{"formula": "PrNi2B2C", "sg": "I4/mmm", "xc": "r2SCAN", "average phonon frequency of the Pr atoms [cm^-1]": 130, "average phonon frequency of the Ni atoms [cm^-1]": 197, "average phonon frequency of the B atoms [cm^-1]": 534, "average phonon frequency of the C atoms [cm^-1]": 611}
{"formula": "Ba2Ni3O8", "sg": "C2/m, no. 12", "xc": "r²SCAN+U", "average phonon frequency of the Ba atoms [cm^-1]": 110, "average phonon frequency of the Ni atoms [cm^-1]": 345, "average phonon frequency of the O atoms [cm^-1]": 448}